formula, space group, case, method, result
Mn2Sc2CSi2(100) surface, I4/mmm, 7.5 Å film, HSE06, magnetization M 1.07 μ_B/atom
Al4Ga2PtY, P4/mmm, -, MACE-MPA-0 (machine-learned potential), atomic volume 18.5 Å3/atom
CrSb3Se8, R-3m, -, rev-vdW-DF2, magnetization M 0.16 μ_B/atom
Lu2GeSiO7, Cm, "neutral missing lutetium atom, 33-atom cell", BLYP+D3, calculated width of the largest electronic gap close to E_F 4.051 eV; calculated energy of the lowest unoccupied state relative to the highest occupied state 0.090 eV